DFT results

According to phonons at Γ and the response to a field (r2SCAN+rVV10), HgP2 [Pna21] (temperature: 300, bands: hse06, carriers: holes, doping: 19) has a relative permittivity εr (static, AMSET input) of 15.1 and an effective POP energy of 15 meV.

According to phonons at Γ and the response to a field (r2SCAN+rVV10), Sb2Te3 [No. 62] (temperature: 600, bands: hse06, carriers: electrons, doping: 19) has a relative permittivity εr (static, AMSET input) of 64.2 and an effective POP energy of 14 meV.

According to phonons at Γ and the response to a field (r2SCAN+U), AgCu3O2 [No. 214] (temperature: 600, bands: hse06, carriers: holes, doping: 19) has a relative permittivity εr (static, AMSET input) of 7.6 and an effective POP energy of 31 meV.

At the phonons at Γ and the response to a field (r2SCAN+rVV10) level, Ba3MgTe2S3 [No. 4] shows a relative permittivity εr (static, AMSET input) of 17.2 and an effective POP energy of 20 meV.

According to phonons at Γ and the response to a field (r2SCAN+rVV10), Cd3Te2S [No. 156] has a relative permittivity εr (static, AMSET input) of 10.6 and an effective POP energy of 25 meV.

According to phonons at Γ and the response to a field (r2SCAN+rVV10), W3MoTe2Se6 [No. 160] (temperature: 600, bands: hse06, carriers: electrons, doping: 19) has a relative permittivity εr (static, AMSET input) of 13.1 and an effective POP energy of 27 meV.

At the phonons at Γ and the response to a field (r2SCAN) level, Rb2GaAlSn4 [No. 4] (temperature: 900, bands: hse06, carriers: electrons, doping: 19) shows a relative permittivity εr (static, AMSET input) of 21.7 and an effective POP energy of 6 meV.

According to phonons at Γ and the response to a field (r2SCAN), PbGaSbO6 [No. 102] (temperature: 300, bands: hse06, carriers: electrons, doping: 19) has a relative permittivity εr (static, AMSET input) of 14.3 and an effective POP energy of 60 meV.